DFT results

Crystal; Case; Functional; Nearest-neighbor S-Ni distance (shortest) [Å]; Nearest-neighbor S-Si distance (shortest) [Å]; QTAIM (Bader) atomic charge of the S solute [e]; Extra boundary-normal displacement of the grains compared with the clean boundary (positive = expansion) [Å]
S replacing Si at a (011) twin boundary in NiSi (MnP-type); solute coverage 1.51 atoms/nm²; r2SCAN meta-GGA; 2.21; 2.63; -0.66; 0.05